First-principles data

According to r2SCAN+D4, ThZr2Ir3Sb3 (Imm2) has a net spin moment of 0.00 μ_B/atom.
According to VASP (PBEsol), a solid solution of 46 mol% CuGaSe₂ in CuGaS₂, Zn-doped at a level of 10^20.5 cm⁻³, after growth at 950 °C with anion share 1 and Cu share 1 (remark: a lower limit) has a log₁₀ of the solute saturation concentration in cm⁻³ of 21.50.
At the r2SCAN level, inverse spinel Mg2SnO4 (Imma) shows a cell volume per atom of 11.5 Å³ per atom.
According to r2SCAN, Zr4AuN2 (I4/mmm) has a cell volume per atom of 16.0 Å³ per atom.
At the r2SCAN+rVV10 level, Ge2 Ni2 Sr1 (I4/mmm) shows a formation energy of -0.53 eV per atom.
At the DFT code (PBEsol) level, AlN: AlN with 1 O and 2 Si added, and 2 Al removed, in charge state −2, structure 33f1de shows a ΔE vs. initial structure of -1.72 eV.
According to HSE06, ordered CeNBr₀.₅Cl₀.₅ (P4mm) has a net spin moment of 0.00 μ_B/atom.
At the PBE level, the (100) surface of NbRh2 (Pnma) shows a work function of 4.09 eV.
At the LDA against the same mixture level, Er5 Pt3 (P6₃/mcm) (compare: mixture) shows a ΔE_LDA vs. competing-phase mixture of 20 meV/atom.
At the HSE (33% exact exchange) defect energies in mass action level, GaP containing 10^17.4 Mg atoms/cm³, grown at 850 °C and anion richness 0.7 (0 = anion-poor, 1 = anion-rich) shows a log10 of the free hole concentration p in cm⁻³ of 17.36 and a dopant supersaturation of -0.270 eV.
According to r2SCAN, As2 Ba2 Hg1 Ru2 (I4/mmm) has a formation energy of -0.78 eV per atom.
According to r2SCAN, an interstitial He atom in Fe4 La3 Si4 (I4/mmm) has a binding energy for single-He insertion of -0.78 eV, a volume change on inserting one He atom of 11.2 Å^3 and a M_tot(host cell + one He atom) − M_tot(host cell) of 0.00 μB.